GeSi3 (space group P3m1) / DFT-r2SCAN / volume: 20.7 Å³ per atom
WMo3Se8 (space group P-6m2) / DFT-HSE06 / calculated E_gap: 1.37 eV
Cr3Si-type Mo3Al, +2.4% biaxial strain parallel to (001) / LDA (VWN) / density of states within about 0.2 eV of the Fermi energy: 0.470 states/eV per atom
Pt4SiPb3 (space group Pm) / DFT-r2SCAN / E_f: -0.31 eV atom⁻¹